When the neutral oxygen interstitial in Nb$_4$Pt$_5$Ge$_5$ in P1 (supercell of 28 atoms) is calculated with PBEsol (remark: doubtful: it relaxed to a cell whose proportions differ from the given one's by over 8%), the calculated widest band gap in the vicinity of the Fermi level is 0.429 eV and the calculated HOMO-LUMO energy gap ΔE$_{HL}$ is 0.429 eV.
When an indium atom occupying a manganese lattice site in cubic perovskite TlMnCl$_3$ (on 1 of 6 sublattice sites) is calculated with HISS, the calculated widest band gap in the vicinity of the Fermi level is 1.542 eV, the calculated HOMO-LUMO energy gap ΔE$_{HL}$ is 0.818 eV, the cell spin magnetic moment is 4 μ_B and the maximum local spin moment is 4.596 μ_B.
When the neutral hydrogen interstitial in Hf$_2$V$_2$C$_3$N in Pmmm (supercell of 32 atoms) is calculated with PBEsol+DMFT, the largest long-lived d-shell local moment in the paramagnetic state is 0.574 μ_B and the largest instantaneous d-shell moment m$_{inst}$ is 1.849 μ_B.
We ran OFR2 on a neutral O vacancy (4-fold site) in SrTcO3 in Imma (30-atom cell) and found that its density of states N(E) averaged over approximately E$_F$ ± 0.4 eV is 0.553 states/eV per atom.